1. 4H-SnS2, nanosheet, thickness 1 layer: optB86b-vdW cleavage energy 0.33 J/m²
2. Pt2NiCuAl5 [P3m1]: DFT (PBEsol) (remark: without LO-TO splitting) highest zone-center phonon 323 cm⁻¹
3. vacancy-ordered double perovskite Rb2TeCl6 [Fm-3m], (111) surface, 6.1 Å film: DFT-LDA electron affinity 3.73 eV
4. ordered In0.6Al0.4As [Imm2]: PET-OMAD-S+D3(BJ) (machine-learned potential) transverse speed of sound in a polycrystal 2.323 km/s, elastic Debye temperature 264.0 K